DFT results

Compound	Symmetry	System	Functional	Remark	Result
Al3Co2	I4/mmm, tetragonal	at p = 3 GPa	r²SCAN	-	density of states N(E) averaged over approximately EF ± 0.2 eV 0.265 states/eV per atom; spin polarisation near the Fermi level 57.41 %; highest spin moment of any atom 0.725 μB
TlSr3	P4/mmm, tetragonal	in the unit cell of Sr3Al	r2SCAN+D3(BJ)	doubtful	density of states N(E) averaged over approximately EF ± 0.2 eV 0.905 states/eV per atom; mean Fermi speed 3.785 10⁵ m/s
Al2MoNb3B2	P3m1, trigonal	-	HISS	-	density of states N(E) averaged over approximately EF ± 0.2 eV 0.305 states/eV per atom
Zn4Pd3CuBa2	C222, orthorhombic	ε_[100] = +2%, uniaxial	GGA-PBEsol	-	density of states N(E) averaged over approximately EF ± 0.2 eV 0.442 states/eV per atom; total energy per atom referenced to zero strain 0.651 meV per atom; tension-positive uniaxial stress 0.547 GPa
PtRh4Si2	R-3m, rhombohedral	-	HSE	-	density of states N(E) averaged over approximately EF ± 0.2 eV 0.382 states/eV per atom; GH 45.03 GPa; Hill-averaged Young's modulus 126.6 GPa; C11 311.0 GPa; C12 267.3 GPa; C13 182.8 GPa
In5Cu	P4/mmm, tetragonal	-4.5% biaxial strain parallel to (100), zero out-of-plane strain	r2SCAN+D3(BJ)-ATM	-	density of states N(E) averaged over approximately EF ± 0.2 eV 0.410 states/eV per atom; total energy per atom referenced to zero strain 36.16 meV per atom; mean in-plane stress σ∥ (positive = tensile) -6.735 GPa
L12 Sn3U	-	-	PBEsol+SOC	not the ground state	density of states N(E) averaged over approximately EF ± 0.2 eV 1.502 states/eV per atom; maximum on-site orbital magnetic moment (absolute value) 1.547 μB
GaNi2Pt	I-4m2, tetragonal	at p = 7.5 GPa	r²SCAN	-	density of states N(E) averaged over approximately EF ± 0.2 eV 1.195 states/eV per atom; mean Fermi speed 2.301 10⁵ m/s
Nb3Ir	Pm-3n	-2.4% biaxial strain in the (111) plane	vdW-DF2	-	density of states N(E) averaged over approximately EF ± 0.2 eV 0.747 states/eV per atom
CrWSc	Imma, orthorhombic	-	r²SCAN	-	density of states N(E) averaged over approximately EF ± 0.2 eV 1.185 states/eV per atom
TiSc2C2	C2/m, monoclinic	in the unit cell of Sc2MnC2	AM05	-	density of states N(E) averaged over approximately EF ± 0.2 eV 0.678 states/eV per atom
Pt2SnS2Se4	P3m1, trigonal	-	r2SCAN+D3(BJ)	-	density of states N(E) averaged over approximately EF ± 0.2 eV 0.090 states/eV per atom